Calculated properties

crystal; system; functional; result
hydroxylated (1̄11)-oriented monoclinic HfO₂ bearing 2.3 terminal hydroxyls and 2.3 bridging hydroxyls (OH) per nm²; etch step *Hf + *OH + HCl(g) + H2O(g) → *Hf-Cl + H2O(g) + H2O(g) (HCl turning OH into H2O, with H2O as the proton's relay), surface unit cell of 1.31 nm²; r2SCAN+rVV10; equilibrium length of the newly formed Hf-Cl bond in the optimized product structure 2.46 Å
α-cristobalite SiO₂(101) surface with 4.9 single silanols/nm²; "etch step (*O)3Hf(OH) + HCl(g) → (*O)3HfCl + H2O(g) (HCl replacing OH; Hf in place of the reacting Si atom), 1.63 nm² supercell"; r2SCAN+rVV10; Hf–Cl distance of the newly created bond at the product geometry 2.35 Å